Ru-rich (1 0 0) antiphase boundary with displacement vector 1/2[1 -1 1] in CsCl-type RuAl; DFT-r2SCAN (remark: not checked against measurements); antiphase domain boundary energy at the elemental aluminum chemical potential: 2.899 J m⁻²
a fault with a vector of about [0.56 -0.63 0.5], which began as the Al-rich antiphase boundary on (2 1 0) with displacement vector 1/2[1 -1 1] in CsCl-type NiAl; RPBE (remark: not checked against measurements; it slid to another displacement vector as it relaxed); antiphase domain boundary energy at the elemental aluminum chemical potential: 0.384 J m⁻²